{"formula": "reaction TiCl₄(AsH₃)(g) + e⁻ → TiCl₃(AsH₃)(g) + Cl⁻(g)", "xc": "CCSD(T)//ωB97X-D3(BJ)", "remark": "not checked against measurements; some of this molecule's thresholds have a large triples correction", "thermochemical reaction threshold ΔE(0 K) [eV]": -0.09}